Simulation summary

Sb2SO6 (C2/c, monoclinic), -2.25% biaxial strain in the (010) plane, other dimensions held by r2SCAN => softest optical mode frequency at q = 0 (negative if unstable) 51.75 cm-1, average high-frequency dielectric constant 4.103, long-wavelength index of refraction (isotropic average) 2.026
BaSr2TiSn2O9 (P3m1, trigonal) by PBEsol => G_VRH 97.05 GPa, polycrystalline Young's modulus (Hill) 243.2 GPa, highest phonon frequency at q = 0 for the cell used in the calculation 791.8 cm-1, ν (Hill average) 0.253, longitudinal acoustic velocity (polycrystalline average) 6.828 km s⁻¹, transverse sound velocity v_t of the polycrystalline aggregate 3.928 km s⁻¹
Si2CGe (Pmm2) by PBEsol => volumetric mass density 3.804 g/cm^3, mean distance to the closest neighbouring atom 2.069 angstrom
BeCd3Se4 (P-43m) by r2SCAN => volumetric mass density 5.401 g/cm^3, mean distance to the closest neighbouring atom 2.418 angstrom, lattice parameter a 5.883 angstrom, Cd–neighbour distance averaged over the 4 closest atoms 2.648 angstrom